DFT results

PBE gives Li$_3$AgCl$_3$Br in I4mm (uniaxial strain ε = +2% along [110]) (remark: without LO-TO splitting) a highest phonon wavenumber at q = 0 (without LO–TO splitting) of 280 cm^-1.